DFT results

Calculations on orthorhombic Mg2Ca2LiB3N6 in Fmmm with PBEsol (remark: doubtful: the cell and its end members may not have kept one structure) yield a formation energy referenced to the Im-3m phases of LiCa4B3N6 and LiMg4B3N6 of -16.00 meV/atom.